Calculated properties

[rev-vdW-DF2//r²SCAN+rVV10] bare Mo(110), reaction MoCl5 → MoCl4* + Cl* at a full inhibitor layer of butyltrihydroxysilane (bound by Si(nBu)(OH)3 → SiC4H11O3* + ½ H2; 5.2 per nm²), less one molecule per cell,, 1.54 nm² cell (remark: not checked against measurements; the reference layer relaxed to a lower form; the top is only an upper limit; the top may be a constrained point on the way into the layer): transition-state level, with the zero of energy at the separated reactants = -0.01 eV